Calculated properties

1. PtCu3 (C2/m): r2SCAN density 12.73 g/cc, cohesive energy of the solid 4.46 eV/atom, density of states at the Fermi energy 0.332 per eV per atom
2. Cu2NiSnO4 (P2/m): r2SCAN flatness of the Wulff polyhedron 1.31, area fraction of the dominant facet family in the Wulff shape 58 %, Wulff-shape surface energy Σγ_hkl A_hkl/ΣA_hkl 1.049 J/m²
3. Ni(C2H3N)2Br2·4H2O (P21/c): r2SCAN+rVV10 density 2.05 g/cc, energy relative to competing phases 142 meV/atom, cohesive energy of the solid 3.99 eV/atom
4. Bi2TbO4Br (P4/mmm): G0W0 from r2SCAN (remark: 4f levels left out) theoretical QP gap at the G0W0 level 2.68 eV
5. Sr2CaB2O6 (C2/c): HSE06 theoretical smallest direct band-gap energy E_g,dir 6.32 eV, theoretical E_g (with SOC) 6.32 eV, density 3.84 g/cc, energy relative to competing phases 0 meV/atom
6. Nb10Ge6C (P-31m), (10-10) surface: r2SCAN WF 4.6 eV
7. VTaO5 (Pnma): r2SCAN E_f -2.8 eV/atom
8. Al4Nb2Sc(112) slab (I4/mmm): r2SCAN WF 4.0 eV
9. InY3N (Pm-3m), Be interstitial (Be_i): r2SCAN E_b of one added Be atom -2.53 eV, V(host + one Be atom) − V(host) 12.1 Å³, total magnetic moment of the cell with one extra Be atom relative to the pristine cell 1.23 Bohr magnetons
10. spinel Mn2CoO4(001) slab: r2SCAN+U surface energy 1.0 J/m²
11. Hf6ScN (C2/c), isolated Mn solute atom: r2SCAN solution energy of Mn relative to its pure element 0.32 eV, solution enthalpy ΔH_sol of Mn at the solid solubility limit 0.61 eV, ΔV per Mn atom -6.8 Å³
12. HgZr (P4/mmm): r2SCAN E_f -0.3 eV/atom
13. SnNb2 (I4/mmm): r2SCAN magnetic moment 0.0 μ_B/atom
14. FeBi17Y6O36(110) slab (P1): r2SCAN (remark: may be polar) surface energy 0.5 J/m²
15. alpha-As2Se3: r2SCAN+rVV10 exfoliation energy 20.0 meV/Å^2
16. Sn4MgSr23O32(001) slab (Cmmm): r2SCAN surface energy 0.6 J/m²
17. Pt16Y15YbP16 (Fmm2): r2SCAN (remark: the magnetic order is undecided) highest magnetic moment on any atom 0.34 Bohr magnetons, volume magnetization μ_0M 0.00 T, magnitude of the spin polarization at the Fermi level 0.00 %
18. calcite-type AlBO3: r2SCAN E_f -3.0 eV/atom
19. Sn4Bi2Se7(11-1) slab (C2/m): RPBE surface energy 0.0 J/m²
20. MoLa2O6 (I-42m): derived from HSE06, and from the study of self-trapping (r2SCAN, with the carrier's self-interaction removed), with any spin-orbit correction theoretical band gap (including any spin-orbit correction) minus the self-trapped electron level depth 3.16 eV
21. CaLaCu4 (Immm), (102) surface: r2SCAN surface energy 1.0 J/m²
22. AgMg3Al4(HPO4)4(PO4)4·8H2O(110) slab (P1): r2SCAN surface energy 0.6 J/m²
23. ordered AgTe0.5Se0.5 (Cm): r2SCAN+rVV10 density 6.63 g/cc, energy relative to competing phases 104 meV/atom, cohesive energy of the solid 2.88 eV/atom, density of states at the Fermi energy 0.20 per eV per atom
24. PrNiZn (P-62m), (11-21) surface, no spin: r2SCAN surface energy 1.1 J/m²